{"formula": "Chevrel-phase Mo3Se4", "xc": "r2SCAN", "L*": 69, "a*": 3, "b*": 2, "metric chroma C*ab": 4}
{"formula": "Sr2PdSn6", "sg": "Amm2", "xc": "r2SCAN", "L*": 80, "a*": 0.00, "b*": 5, "metric chroma C*ab": 5}
{"formula": "SrCoNi2", "sg": "R-3m", "xc": "r2SCAN", "L*": 76, "a*": 0.00, "b*": 0.00, "metric chroma C*ab": 1}
{"formula": "ZrRuRhGa", "sg": "F-43m", "xc": "r2SCAN", "L*": 75, "a*": 4, "b*": 6, "metric chroma C*ab": 7}
{"formula": "La2Au3Zn2", "sg": "Cmcm", "xc": "r2SCAN", "L*": 80, "a*": 0.00, "b*": 5, "metric chroma C*ab": 5}
{"formula": "B13C2", "sg": "R-3m", "xc": "r2SCAN", "L*": 39, "a*": 14, "b*": -8, "metric chroma C*ab": 16}
{"formula": "Y4MgRu3", "sg": "P4/mmm", "xc": "r2SCAN", "L*": 75, "a*": 2, "b*": 8, "metric chroma C*ab": 8}
{"formula": "CaZr2Ir2", "sg": "I4/mmm", "xc": "r2SCAN", "L*": 71, "a*": -3, "b*": 2, "metric chroma C*ab": 3}